Formula, Case, Method, Remark, "Log10 of the equilibrium fractional coverage by the intact molecule, ignoring reactions (250 °C)"
amorphous SiO2 with 4.1 OH per nm², "HfI4 adsorbed on a full inhibitor layer of trimethoxy(propyl)silane (bound by Si(nPr)(OMe)3 + H* → SiC5H13O2* + CH4O; 2.8 per nm²), less one molecule per cell,, 1.45 nm² cell, gas at 10 Pa", transition-state theory on rev-vdW-DF2//r2SCAN+rVV10, not checked against measurements; one patch of a glass that a learned potential made; the slab has a lower form; with estimated vibrations, -3.1